H-transfer step from adsorbed CH3C to the Rh(211) surface, CH3C* → CH2C* + H* by harmonic transition-state theory on r2SCAN+rVV10//rev-vdW-DF2 (remark: the same calculation in rev-vdW-DF2 missed its lab check on barriers; the slab's lower magnetic state isn't used) => log10 of the forward rate coefficient in s⁻¹ at 200 °C 6.9, log10 of the forward rate coefficient in s⁻¹ at 300 °C 7.9, log10 of the forward rate coefficient in s⁻¹ at 400 °C 8.6, log10 of the reverse rate constant in s⁻¹ at 300 °C, per site at unit coverages 5.1
tetragonal P42/nmc phase of ZrO2 with Mo substituting on 6.25% of the cation sublattice, charge-balanced by vacancies on 3.12% of the cation sites, zero stress, one Zr29Mo2O64 special quasirandom structure (SQS) by LDA (remark: not checked against measurements) => orientationally averaged ε∞ 5.69